Calculated properties

Crystal & Symmetry & System & Functional & Remark & Result \\
\hline
clean Ag(111) & - & ordered monolayer of the phosphonic acid C4H11O3P (R-PO(OH)2 → RPO3* + H2, R = butyl), molecular coverage 3.97 nm⁻², 2 per periodic cell & rev-vdW-DF2 & - & number of gauche defects in the tails 0 per cell; mean number of adsorbate–substrate bonds 5 per molecule; average O–Ag bond length (molecule–surface) 2.32 Å \\
reaction MoO2(acac)2* + O* → MoO2(acac)* + CH3C(O)2CHC(CH3)O* on Mo(111) & - & acac: acetylacetonate & optB88-vdW//rev-vdW-DF2 & the same calculation in rev-vdW-DF2 missed its lab check; the saddle is only one stage's, and another may be higher; the barrier may be too low, as DFT didn't follow the whole path; DFT didn't follow the whole path & E$_a$ relative to separately adsorbed reactants 1.29 eV \\
amorphous Si3N4 with 4.3 NH2 and 4.3 NH per nm² & - & band of the symmetric N-H stretch of weakly hydrogen-bonded NH2 bonded to Hf and Si (mixed with the symmetric N-H stretch of weakly hydrogen-bonded NH2 bonded to Si; one mode per cell) at the reacting site after the step N-H* + HfCl4 → N-HfCl3* + HCl, 1.2 nm² cell & r2SCAN+rVV10 & such values missed their lab check in r2SCAN+rVV10; one small patch, and a learned potential made the glass; the product may have lower forms; rough for a hydrogen-bonded group & 0→1 transition wavenumber (Morse oscillator estimate) 3292 cm^-1 \\
PtAl2 & Fm-3m & free-standing 0.21 nm thick (110) film, 1 atomic layer, 300 K, current along [1-10] & PBEsol + non-self-consistent spin-orbit coupling on rescaled r2SCAN geometries & not checked against measurements & G$_{ball}$/W (ΔE$_F$ = -0.2 eV) 2.47 G₀/nm; G$_{ball}$/W (ΔE$_F$ = -0.1 eV) 2.79 G₀/nm; G$_{ball}$/W (ΔE$_F$ = +0.1 eV) 3.32 G₀/nm; G$_{ball}$/W (ΔE$_F$ = +0.2 eV) 3.41 G₀/nm \\
amorphous InGaO_x (In/Ga = 1/1) & - & In atom (bonded to 5 O; to 6 O without the defect; 2.25 Å from the defect) at an O vacancy (charge 0; the missing O was bonded to 2 In and 1 Ga; nearest metals Ga at 1.6 Å, In at 2.0 Å, In at 2.3 Å, In at 3.6 Å and In at 3.7 Å) & r²SCAN & such values missed their lab check, which had only other elements; a learned potential made the glass & ¹¹⁵In NMR quadrupolar coupling parameter C_Q -322 MHz; asymmetry parameter of the nuclear quadrupole interaction 0.69 \\
wurtzite AlN & P63mc & Mg on Al's site next to Y on Al's site, charge 0, spin 1/2, about Cs symmetry, nucleus: N with 2 Al at 1.87 to 1.88 Å, 1 Mg at 2.12 Å and 1 Y at 2.17 Å, with the most spin & HSE & - & ¹⁴N Fermi contact hyperfine constant 23.1 MHz; ¹⁴N dipolar HFCC A$_{dip}$ (A∥ = A$_{iso}$ + 2A_dip) 33.6 MHz; ¹⁴N quadrupole coupling constant e²qQ/h 5.28 MHz; nuclear quadrupole coupling asymmetry η 0.19; Voronoi atomic spin population ρ 0.714 electrons; s-orbital spin population in the atom's PAW sphere 0.017 electrons \\
ZnInGaO4 & R3m & Be on Ga's site, ordered model, charge -1, no free-carrier scattering, 1e20 defects/cm³ & HSE06 (partly with r2SCAN force constants) + T-matrix and Boltzmann transport & the same calculation in r2SCAN missed its lab check on dopants that give free carriers; the defect's scattering is probably a little low; the real, disordered material conducts heat much less well & lattice thermal conductivity along the c axis at 300 K 15.9 W/m-K \\
MgO & Fm-3m & Li on Mg's site next to a vacancy of Mg, charge 0, spin 1/2, about C2v symmetry, nucleus: O with 1 O at 1.33 Å, 1 Li at 2.07 Å and 2 Mg at 2.32 Å, with the most spin, mean of 2 alike & HSE & the sign means little, as η is near 1 & e²qQ/h for ¹⁷O 15.3 MHz; nuclear quadrupole coupling asymmetry η 0.95 \\
surface reaction AlCl3* → AlCl2* + Cl* on aluminum-terminated RuAl(100) precovered with 11.2 CO/nm² & - & 1.07 nm² surface supercell & harmonic transition-state theory on optB88-vdW//rev-vdW-DF2 & the same calculation in rev-vdW-DF2 missed its lab check on clean surfaces' barriers; it may split as it lands; the saddle has no imaginary mode on a rigid slab; the layer rearranges into a higher form than its reference, and a lower one may exist; may be too fast, as any rise to the separated fragments isn't counted & log10 of the forward rate constant in s⁻¹ at 200 °C -10.2; log10 of the forward rate constant in s⁻¹ at 300 °C -6.6; log10 of the forward rate constant in s⁻¹ at 400 °C -4.2 \\
c-boron nitride & - & H–H defect pair (H$_{i}$–H$_{i}$), 0 charge state, C_3v configuration & PBEsol at r2SCAN's lattice & - & H–N bond length at the defect 1.001 Å; d(H···N) to the nearest acceptor N facing the defect H closest to N 2.022 Å; defect bond length d_H-B (shortest) 1.110 Å \\
an extra Sn atom in amorphous Ni50Ta50 & - & relaxed from the largest voids, mean over sites & RPBE on r2SCAN geometries & not checked against measurements; a learned potential made the glass; some hops end in hardly any well & solution energy at the saddle point of the lowest-barrier hop, relative to bulk Sn 2.38 eV \\
glassy Zr$_2$Al$_2$O$_7$ & - & reaction Zr-O + NH3 → Zr-NH2 + H-O of one molecule with one Zr-O bond, at one 2.17 Å bond chosen for a low-lying TS, where the attacked Zr has 7 O neighbors and the leaving O has 1 Al and 2 Zr, at 99° and 138° to the bond & transition-state theory on r2SCAN+rVV10 & not checked against measurements; a learned potential made the glass; may be several orders of magnitude too high; the search is unsure in glasses with a metal; rough, as the saddle's unstable mode wasn't resolved; the attacked bond doesn't fully break; no tunnelling or back reaction & intrinsic rate constant at 25 °C with the molecule in place at the bond (log10 of the value in s⁻¹) -6.4; base-10 logarithm of the per-bond reaction rate in s⁻¹ under equilibrium with the gas phase (p = 1 bar, T = 25 °C) -12.9 \\
silicon solute at the Σ11[1$\bar{1}$0](332) symmetrical tilt grain boundary in face-centered cubic aluminum & - & preferred interstitial site, areal solute density 1/1.12 nm⁻² & r²SCAN & this method missed its lab check & E$_{seg}$ vs. substitutional solute in bulk Al (E$_{seg}$ < 0: segregation favored) -0.13 eV \\
Ge(110) surface with each topmost Ge atom bonded to one H atom & - & etch step (*Ge)(*GeH)2GeH → the surface without it + GeH2(g) (GeH2 leaving, with its neighbour's H), 1.36 nm² supercell & rev-vdW-DF2//r2SCAN+rVV10 & r2SCAN+rVV10 missed its lab check on desorption; for the first to leave a perfect terrace & reaction energy (products separated) 3.90 eV \\
amorphous InZnO_x (In/Zn = 1/3) & - & Zn atom (bonded to 4 O; 3.10 Å from the defect) at interstitial H (charge -1; as H on metal; nearest metals Zn at 1.6 Å, In at 1.9 Å, Zn at 2.4 Å, Zn at 3.1 Å and Zn at 3.4 Å) & HSE06 on r2SCAN geometries & such values missed their lab check; a learned potential made the glass; usually not the lowest form at this charge; the sign means little, as η is near 1 & QCC C_Q for Zn-67 -12.7 MHz \\
first transition state in the aqueous cleavage of the Si-O bond of Si(OH)3-OSi(NH2)3 (a cluster model of silicon oxynitride) by HF & - & 3 further explicit waters, etchant at 1 mol/L, associative path; at this point: Si-F forms & ωB97M-V/SMD//B3LYP-D4 & - & Si(central)–O(leaving) Wiberg index 0.64; IAO charge on the central Si atom 1.92 e; IAO charge on the leaving O -1.02 e; Wiberg bond order (WBO) of the forming silicon–fluorine bond 0.20 \\